First-principles data

Within r2SCAN, Ca3Ir(CN)3 (P63/m) is found to have an EFG V$_{zz}$ (N) of -3.07 ×10²¹ V/m², an asymmetry parameter of the electric field gradient at N of 0.84, a N quadrupolar coupling constant C$_Q$ (absolute value) of 1.52 MHz and a highest N NQR frequency of 1.46 MHz. Within r2SCAN, hexagonal GaZnCuMg$_3$Y$_3$ (P$\bar{6}$) is found to have a g(E$_F$) of 0.67 per eV per atom. Within r2SCAN, triclinic CrPm$_6$Si$_2$S$_{14}$ (P1) (remark: 4f levels left out) is found to have a distance to the convex hull of 0.0 meV/atom, a calculated density of 4.68 g/cm^3 and a M$_{tot}$ (excl. 4f) of 0.00 μB per formula unit. Within r2SCAN+rVV10, 3R-Nb$_2$CS$_2$ is found to have a (ρλ)_max (worst transport axis) of 79.8 ×10⁻¹⁶ Ω m².